Ni(001) on Li2SiO3(100) (lithium metasilicate structure) by r2SCAN+rVV10 (remark: this method failed a lab check: a work of adhesion's change between two substrates) → reversible work per unit area to separate the interface into two free surfaces 0.800 J/m2, work of adhesion (limited to the metal's work of cohesion) 0.797 J/m2, Young's contact angle 137 deg
R-3m Ca2AsI(10-11) on F-43m GaAs(110) by r2SCAN+rVV10 → work per unit area to separate the interface into two free surfaces 0.401 J/m2, minimum distance across the interface d_min 2.70 Å, potential step due to the interface dipole -0.306 eV
P42/mnm IrO2(110) on P213 FeSi(100) by r2SCAN+rVV10 → minimum distance across the interface d_min 1.72 Å, potential step due to the interface dipole 1.36 eV
LaOF(001) [P4/nmm] on top of SrTiO₃(100) [Pm3̄m] by r2SCAN+rVV10 with HSE06 band edges → valence-band edge of LaOF above that of SrTiO₃ 0.635 eV, conduction-band edge of LaOF above that of SrTiO₃ 3.69 eV
amorphous Y0.5Zr0.5O1.5N0.17 on 4H-SiC by DFT (r2SCAN) (remark: a learned potential made the glass) → insulator density 5.09 g/cm³, high-frequency dielectric constant of the insulator 4.34
InAs/Zn₀.₅Cd₀.₅S₀.₁₈₇₅Se₀.₃₇₅Te₀.₄₃₇₅ heterojunction (substrate: InAs(110)) by HSE06 with spin–orbit coupling → valence-band edge of InAs above that of Zn₀.₅Cd₀.₅S₀.₁₈₇₅Se₀.₃₇₅Te₀.₄₃₇₅ 0.399 eV, calculated Eg(InAs) 0.300 eV, calculated Eg(Zn₀.₅Cd₀.₅S₀.₁₈₇₅Se₀.₃₇₅Te₀.₄₃₇₅) 1.28 eV
LiPb(011̄2) [R3̄m] on a Pb(110) [Fm3̄m] substrate by r2SCAN+rVV10 → work per unit area to separate the interface into two free surfaces 0.899 J/m2, minimum distance across the interface d_min 3.08 Å, CPD -0.0503 eV
OsP₂(101) [Pnnm] on a PrSF(001) [P4/nmm] substrate by r2SCAN+rVV10 → work per unit area to separate the interface into two free surfaces 1.31 J/m2, minimum distance across the interface d_min 2.63 Å, potential step due to the interface dipole 0.680 eV
CdSe(110) [F4̄3m] on top of CsBr(110) [Pm3̄m] by r2SCAN+rVV10 with HSE06 band edges → valence-band edge of CdSe above that of CsBr 1.84 eV, conduction-band edge of CdSe above that of CsBr -2.33 eV
Ag(110) [Fm3̄m]/Li₂CeP₂(0001) [P3̄m1] contact by r2SCAN+rVV10 with HSE06 band edges (remark: this method failed a lab check: a barrier's change between two metals on one substrate) → ΦBn 0.497 eV, ΦBp 0.938 eV
AgSbF₆(100) [Ia3̄] on a PrBr₃(112̄0) [P6₃/m] substrate by r2SCAN+rVV10 → work per unit area to separate the interface into two free surfaces 0.280 J/m2, minimum distance across the interface d_min 2.53 Å, potential step due to the interface dipole 1.23 eV
Ge3 Lu5 (space group P6₃/mcm, No. 193) by DFT (r2SCAN) → magnetization M 0.00 Bohr magnetons per atom